First-principles data

NbMoS2Se2 in P3m1 / SCAN (remark: doubtful) / mean density of states in a window of roughly ±0.4 eV centred on EF 0.367 states/eV per atom
Pt10AuAlP2 in Pmmm / PBE (remark: doubtful) / mean density of states in a window of roughly ±0.4 eV centred on EF 0.464 states/eV per atom
Pt2 S1 Se1 Te2 in P3m1, no. 156, phosphorus replacing sulfur, 1 in 4 / LDA / mean density of states in a window of roughly ±0.4 eV centred on EF 0.276 states/eV per atom
CoNiCu2 in P4mm, under -3.6% of biaxial strain in the (001) plane / LDA / mean density of states in a window of roughly ±0.4 eV centred on EF 0.831 states/eV per atom / near-EF spin polarization -44.21 % / maximum site-projected spin moment 1.480 μ_B
η-AuSn₄ in Ccce, no. 68, silver replacing gold, 25% Ag / PBE / mean density of states in a window of roughly ±0.4 eV centred on EF 0.428 states/eV per atom
NbS₂ (niobium disulphide), neutral vacant niobium site in a sheet, 36-atom cell / PBEsol (remark: doubtful: the average over energy may be far from the value at the Fermi level itself, and can even change the other way) / mean density of states in a window of roughly ±0.4 eV centred on EF 0.644 states/eV per atom
Mn3Co3Si2 in R-3m / PBE / mean density of states in a window of roughly ±0.4 eV centred on EF 0.986 states/eV per atom / near-EF spin polarization -5.21 % / maximum site-projected spin moment 2.768 μ_B
As1 In3 N1 Sb1 in P1, no. 1 / PBE / mean density of states in a window of roughly ±0.4 eV centred on EF 0.146 states/eV per atom
C1 Ge3 in P3m1, no. 156 / PBEsol / mean density of states in a window of roughly ±0.4 eV centred on EF 0.209 states/eV per atom
V₃Si (trivanadium silicide) in P4₂/mmc, no. 131, tantalum replacing vanadium (next to 4 Si and 10 V), under +1.5% of biaxial strain in the (001) plane, 8.33% Ta / PBEsol (remark: doubtful: the average over energy may be far from the value at the Fermi level itself, and can even change the other way) / mean density of states in a window of roughly ±0.4 eV centred on EF 1.126 states/eV per atom
Ag1 Sn2 in Fm-3m, no. 225 / rev-vdW-DF2 / mean density of states in a window of roughly ±0.4 eV centred on EF 0.482 states/eV per atom
O8 Ti1 V3 in C2/m, no. 12 / r2SCAN+rVV10 / mean density of states in a window of roughly ±0.4 eV centred on EF 0.423 states/eV per atom / near-EF spin polarization 99.25 % / maximum site-projected spin moment 0.860 μ_B